First-principles data

Si(111), with one H on each top Si atom, then modified (H replaced by Cl: 7.8 per nm²), recoil ejection of Cl from the surface, kick along the outward normal to the Cl atom, which has 1 Cl-Si bond to the surface and is outermost, 1.15 nm² cell at 0 K, one trajectory after a recoil of 4.972 eV by r2SCAN molecular dynamics => maximum restoring force on the Cl atom 2.83 eV/Å, height gained by the chlorine atom at the force maximum 0.51 Å, outgoing angle θ_out measured from the normal as the Cl gets clear of the surface 1 degrees, E∥ of Cl as it clears the surface 0.00 eV, Ek(slab) when the Cl gets clear of the surface 0.21 eV, max atomic displacement (slab atoms, at the time of Cl escape) 0.43 Å
amorphous indium gallium oxide (2:1 In:Ga) with one O replaced by N, in place of an O atom that was bonded to four In atoms at 2.12, 2.15, 2.24 and 2.26 Å by DD-PBE0 (remark: a learned potential made the glass; not checked against measurements, and a related check on crystals missed; a single hole may be bound too weakly; one site in one model) => (+1/0) thermodynamic transition level below the conduction band edge 0.44 eV, (0/-1) thermodynamic transition level below the conduction band edge 0.93 eV, (+1/0) thermodynamic transition level above the valence band edge 2.72 eV, (0/-1) thermodynamic transition level above the valence band edge 2.22 eV